Simulation summary

HISS gives Ni10PtFe in C2/m (-2.4% uniaxial strain along [010]) a volume of 11.7 Å³/atom. DFT-PBEsol predicts that TiAu3 in Pm-3m has a volume of 17.0 Å³/atom. DFT-HSE06 predicts that Au4SnSiBi4 in Pm has a volume of 26.3 Å³/atom. DFT-HSE06 gives ordered SnS0.4Se0.6 in Immm a volume of 26.1 Å³/atom.